Al₃Ga₄NSb₆ [R3m]
functional: DFT (r2SCAN)
remark: without LO-TO splitting
highest Γ-point phonon frequency: 587 cm⁻¹

SrCaZn2Cl8 [I-4], +1.8% shear strain between [001] and [110]
functional: DFT (r2SCAN)
calculated min. direct gap: 5.142 eV